Simulation summary

We ran r²SCAN+rVV10 with HSE06 band edges on cubic boron phosphide (111)B with a trigonal CaIr$_2$P$_2$(0001) overlayer and found that its valence offset (film less substrate) is 0.676 eV and its conduction offset (film less substrate) is -0.603 eV.
When P63/mmc WSe2(0001) on Fm-3m BaF2(111) is calculated with r²SCAN+rVV10 with HSE06 band edges, the valence offset (film less substrate) is 3.87 eV and the conduction offset (film less substrate) is -3.55 eV.
We ran r²SCAN+rVV10 with HSE06 band edges on monoclinic tantalum pentoxide (110) with a monoclinic indium niobate (010) overlayer, fit 3 and found that its valence offset (film less substrate) is -0.334 eV and its conduction offset (film less substrate) is -0.152 eV.
When tetragonal Sr$_4$P$_2$O(110) with a titanium dioxide (110) (P4$_2$/mnm) overlayer is calculated with r²SCAN+rVV10 with HSE06 band edges, the valence offset (film less substrate) is -2.80 eV and the conduction offset (film less substrate) is -1.33 eV.
We ran r²SCAN+rVV10 with HSE06 band edges on Fd-3m C(111) on Pnnm InS(010) and found that its valence offset (film less substrate) is -0.477 eV and its conduction offset (film less substrate) is 2.94 eV.
When cubic potassium chloride (100) with a rhombohedral magnesium cyanamide (01$\bar{1}$2) overlayer is calculated with r²SCAN+rVV10 with HSE06 band edges, the valence offset (film less substrate) is 1.54 eV and the conduction offset (film less substrate) is -0.0277 eV.
When Fm-3m CaF2(111) on P-3m1 ZrSe2(0001), fit 2 is calculated with r²SCAN+rVV10 with HSE06 band edges, the valence offset (film less substrate) is -3.92 eV and the conduction offset (film less substrate) is 4.73 eV.
We ran r²SCAN+rVV10 with HSE06 band edges on tetragonal barium titanate (110) with a monoclinic zirconium molybdate (001) overlayer and found that its valence offset (film less substrate) is -1.28 eV and its conduction offset (film less substrate) is -0.237 eV.
When tetragonal Ca$_4$As$_2$O(001) with a cubic calcium pyrotantalate (100) overlayer is calculated with r²SCAN+rVV10 with HSE06 band edges, the valence offset (film less substrate) is -2.17 eV and the conduction offset (film less substrate) is -0.319 eV.
When cubic zirconium oxysulfide (100) with a cubic zinc selenide (100) overlayer, fit 2 is calculated with r²SCAN+rVV10 with HSE06 band edges, the valence offset (film less substrate) is 1.39 eV and the conduction offset (film less substrate) is 0.245 eV.
We ran r²SCAN+rVV10 with HSE06 band edges on orthorhombic disilicon dinitride oxide (110) with an orthorhombic magnesium silicon nitride (010) overlayer and found that its valence offset (film less substrate) is 1.23 eV and its conduction offset (film less substrate) is 0.166 eV.
When P42/ncm AuI(001) on P21/c As2Se3(010) is calculated with r²SCAN+rVV10 with HSE06 band edges, the valence offset (film less substrate) is 0.430 eV and the conduction offset (film less substrate) is 0.567 eV.
When F-43m GaSb(110) on F-43m YNiSb(110), fit 2 is calculated with r²SCAN+rVV10 with HSE06 band edges, the valence offset (film less substrate) is -0.0591 eV and the conduction offset (film less substrate) is 0.155 eV.
When tetragonal barium titanate (100) with a rhombohedral cesium germanium iodide (11$\bar{2}$0) overlayer is calculated with r²SCAN+rVV10 with HSE06 band edges, the valence offset (film less substrate) is 1.73 eV and the conduction offset (film less substrate) is -0.486 eV.
When orthorhombic germanium monosulfide (100) with a cubic terbium nitride (100) overlayer, fit 2 is calculated with r²SCAN+rVV10 with HSE06 band edges (remark: 4f levels left out), the valence offset (film less substrate) is -0.314 eV and the conduction offset (film less substrate) is -1.27 eV.
We ran r²SCAN+rVV10 with HSE06 band edges on cubic cadmium fluoride (111) with a hexagonal Sr$_3$GaN$_3$(0001) overlayer and found that its valence offset (film less substrate) is 3.29 eV and its conduction offset (film less substrate) is -0.512 eV.
We ran r²SCAN+rVV10 with HSE06 band edges on hexagonal molybdenum ditelluride (0001) with a trigonal CaMg$_2$Sb$_2$(0001) overlayer and found that its valence offset (film less substrate) is 1.06 eV and its conduction offset (film less substrate) is 1.02 eV.
We ran r²SCAN+rVV10 with HSE06 band edges on cubic barium selenide (100) with a cubic ceria(111) overlayer and found that its valence offset (film less substrate) is -1.96 eV and its conduction offset (film less substrate) is -1.15 eV.
When tetragonal Rb$_2$HgO$_2$(001) with a hexagonal InGaO$_3$(0001) overlayer, fit 2 is calculated with r²SCAN+rVV10 with HSE06 band edges, the valence offset (film less substrate) is -2.89 eV and the conduction offset (film less substrate) is -2.99 eV.
We ran r²SCAN+rVV10 with HSE06 band edges on Ia-3 La2O3(110) on Pm-3m CsCl(110) and found that its valence offset (film less substrate) is 1.08 eV and its conduction offset (film less substrate) is -0.600 eV.
When orthorhombic BaCu$_2$Se$_2$(001) with a tetragonal Ag$_2$BaGeS$_4$(110) overlayer is calculated with r²SCAN+rVV10 with HSE06 band edges, the valence offset (film less substrate) is -0.253 eV and the conduction offset (film less substrate) is -0.316 eV.
When tetragonal zirconia(100) with a cubic HoNiSb(110) overlayer is calculated with r²SCAN+rVV10 with HSE06 band edges (remark: 4f levels left out), the valence offset (film less substrate) is 4.07 eV and the conduction offset (film less substrate) is -1.21 eV.
When R-3m Ge4As2Te7(0001) on Ibam Ba2ZnAs2(110) is calculated with r²SCAN+rVV10 with HSE06 band edges, the valence offset (film less substrate) is -0.0974 eV.
When orthorhombic RuGa$_2$(111) with an orthorhombic Si$_2$CN$_4$(100) overlayer is calculated with r²SCAN+rVV10 with HSE06 band edges, the valence offset (film less substrate) is -2.28 eV and the conduction offset (film less substrate) is 2.90 eV.